DFT results

At the r2SCAN+rVV10 level, a 180° domain wall of (010) orientation in ZrO2 in its polar orthorhombic Pca2_1 structure (tetragonal pattern, in-register polar layers, -1% biaxial strain perpendicular to the polar axis) shows a d_mean(Zr) inside a domain of 2.151 Å, an average zirconium bond length at the domain wall of 2.228 Å and a ⟨d(Zr)⟩, saddle point of wall motion of 2.172 Å.